First-principles data

Crystal, Space group, System, Method, Remark, Result
yttrium nickel phosphide Y2Ni12P7, P-6, after r2SCAN structural relaxation, r2SCAN + spin-orbit coupling + Boltzmann transport with a constant mean free path, the same calculation in r2SCAN missed its lab check; so anisotropic that a polycrystal's value can lie far from the mean, effective carrier density derived from the magnitude of the averaged Hall coefficient at 295 K 1.30 ×10²² cm⁻³; Hall mobility per nm of mean free path at 295 K 1.71 cm2/V·s
wurtzite Al0.75Sc0.25N with Zn on 4.17% of the cation sites and Zr on 4.17% of the cation sites, -, "stress-free, one quasi-random Al32Sc12Zr2Zn2N48 cell", HSE06, not checked against measurements, unit-cell dimension a 3.253 angstrom; lattice parameter c 5.012 angstrom
the gas-phase abstraction AlH(CH3)2 + CH3 → AlH(CH2)(CH3) + CH4, -, -, transition-state theory with Eckart tunneling on CCSD(T)//ωB97X-D3(BJ), this method's rates of abstraction were about tenfold off measurements, log10(k∞/cm³ molecule⁻¹ s⁻¹) at 100 °C -18.9; log10(k∞/cm³ molecule⁻¹ s⁻¹) at 200 °C -17.8; log10(k∞/cm³ molecule⁻¹ s⁻¹) at 300 °C -16.9; log10(k∞/cm³ molecule⁻¹ s⁻¹) at 400 °C -16.3
low-density a-InGaZnO4 (ρ = 4.75 g/cm³), -, "O atom (bonded to 1 In and 3 Zn; 3.02 Å from the defect) at an O vacancy holding one H (charge -1; as H on metal; the missing O was bonded to 1 Ga and 2 Zn; nearest metals Ga at 1.8 Å, Zn at 2.3 Å, Zn at 2.7 Å, In at 3.1 Å and Ga at 3.8 Å)", r2SCAN, "such values missed their lab check; a learned potential made the glass; metals trap two of the electrons, and in HSE06 such forms are almost never as stable as charge +1", nuclear quadrupole coupling constant C_Q of ¹⁷O -1.97 MHz; quadrupole asymmetry parameter η 0.33
amorphous GaZnO_x (Ga/Zn = 1/1), -, "O atom (neighbours Ga at 1.84 Å (which has 3 O), Zn at 1.90 Å (4 O), Zn at 1.94 Å (4 O); 5.69 Å from the defect) at an O vacancy holding one H (charge 0; as H on metal; the missing O was bonded to 1 Ga and 3 Zn; nearest metals Zn at 1.7 Å, Zn at 2.0 Å, Ga at 2.2 Å, Zn at 2.3 Å and Ga at 3.3 Å)", r2SCAN, a learned potential made the glass; this form is never the stable one in HSE06, s-orbital spin population in the atom's PAW sphere 0.006 electrons; spin-up minus spin-down p occupancy of the atom's PAW sphere 0.054 electrons
clean Si(111)-2×2 with adatoms, -, "band of the symmetric Ge-H stretch of GeH3 bonded to Si (one mode per cell) at the reacting site after the step GeH4(g) → GeH3* + H* (at an adatom and the nearest rest atom (bare Si and bare Si)), lateral cell size 1.5 nm²", r2SCAN+rVV10, the product may have lower forms, mean bond length ⟨r⟩ of the stretching bonds 1.528 angstrom; bond-parallel Cartesian force constant k∥ between the two bonded atoms 15.8 eV/Å²
Cu, Fm-3m, "under a constant hydrostatic pressure of 8 GPa, in shear on (111) along [11-2], other stresses relaxed, stress and strain counted from the hydrostatic state", r2SCAN, -, enthalpy per atom relative to the unsheared state at a shear strain of 1.4% 0.3 meV atom⁻¹; enthalpy per atom relative to the unsheared state at a shear strain of 3.5% 1.6 meV atom⁻¹; enthalpy per atom relative to the unsheared state at a shear strain of 7% 5.9 meV atom⁻¹; enthalpy per atom relative to the unsheared state at a shear strain of 10.5% 11.8 meV atom⁻¹; enthalpy per atom relative to the unsheared state at a shear strain of 11.4% 13.3 meV atom⁻¹; enthalpy per atom relative to the unsheared state at a shear strain of 12.2% 15.0 meV atom⁻¹
molybdenum silicide Mo5Si3, I4/mcm, "(100)-oriented surface, outer planes as cut: Mo2/Mo2Si2/Mo2/Si2 at depths of 0.0/0.7/1.5/2.4 Å, axes: 9.7 × 9.7 × 4.9 Å", optB88-vdW//rev-vdW-DF2, not checked against measurements, work function 4.48 eV